| Crystal | Case | Functional | Remark | C_Q(¹⁷O) [MHz] |
|---|---|---|---|---|
| amorphous InGaZnO4 (cooled at 270 K/ps) | O atom (bonded to 1 In and 3 Zn at 1.90 to 2.27 Å), defect-free, quenched sample 3 | HSE06 on r²SCAN geometries | such values missed their lab check; a learned potential made the glass | 1.43 |